Simulation summary

regular O atom near the interface of SiO2 on Si0.5Ge0.5(001) strained to Si, 0.5 Å into the amorphous SiO2 from interface 2, total charge +1, reaction: H in a bond of the channel → H on the interface's O; r2SCAN (remark: one path at one site in one model; not checked against measurements); energy difference between final and initial states, E$_f$ − E$_i$: 0.38 eV
hafnium diboride [P6/mmm, #191], C trapped at a vacancy of Hf, C coordinated to 3 B, host B in off-lattice positions; r2SCAN (remark: not checked against measurements); E$_b$ of interstitial C to the vacancy (no ZPE, E$_b$ > 0 for attraction): 1.14 eV; E$_b$ of interstitial C to the vacancy (with ZPE, E$_b$ > 0 for attraction): 1.19 eV